First-principles data

1. PdNa2Sb [F-43m]: GGA-PBEsol logarithmic mean energy of the phonons that couple 6.5 meV, London penetration depth without defects 53 nm, coherence length without defects 278 nm, spread of the superconducting gap over the Fermi surface 15 %, product of λ and the phonons' mean square energy 49 meV²
2. BeZrB [I41md]: GGA-PBEsol logarithmic mean energy of the phonons that couple 35.2 meV, London penetration depth without defects 51 nm, coherence length without defects 285 nm, spread of the superconducting gap over the Fermi surface 22 %, product of λ and the phonons' mean square energy 992 meV²
3. YIr4Cd [F-43m]: GGA-PBEsol logarithmic mean energy of the phonons that couple 6.4 meV, London penetration depth without defects 102 nm, coherence length without defects 6 nm, spread of the superconducting gap over the Fermi surface 36 %, product of λ and the phonons' mean square energy 170 meV²
4. Pb3Li [Pm-3m]: GGA-PBEsol logarithmic mean energy of the phonons that couple 6.2 meV, London penetration depth without defects 37 nm, coherence length without defects 136 nm, spread of the superconducting gap over the Fermi surface 27 %, product of λ and the phonons' mean square energy 80 meV²